Calculated properties

According to HSE, tetragonal (P42/nmc) Hf0.5Zr0.5O2 with Ti on 6.25% of the cation sites (stress-free, one quasi-random Hf15Zr15Ti2O64 cell) (remark: not checked against measurements; the tetragonal cell is distorted, and is tetragonal only on average) has a calculated band gap E<sub>g</sub> (counting any defect levels) of 5.24 eV. According to HSE06 on r2SCAN+rVV10 geometries, wurtzite AlN containing 8.33 at.% lanthanum relative to total cations (stress-free, one Al<sub>44</sub>La<sub>4</sub>N<sub>48</sub> SQS, homogeneous ferroelectric reversal along the path through the layered-hexagonal nonpolar reference) has a calculated band gap E<sub>g</sub> (at the transition state) of 3.62 eV. At the GGA-PBEsol level, polar orthorhombic (Pca21) Hf<sub>0.25</sub>Zr<sub>0.75</sub>O<sub>2</sub> with Ce on 6.25% of the cation sites (σ = 0, single SQS configuration, Zr<sub>23</sub>Hf<sub>7</sub>Ce<sub>2</sub>O<sub>64</sub>) (remark: not checked against measurements) shows a calculated band gap E<sub>g</sub> (counting any defect levels) of 2.10 eV. At the DD-PBE0 on r2SCAN+rVV10 geometries level, rutile-type TiO<sub>2</sub> (biaxially strained (101) film, ε = +3%, space group P1) (remark: not checked against measurements) shows a calculated band gap E<sub>g</sub> of 3.20 eV.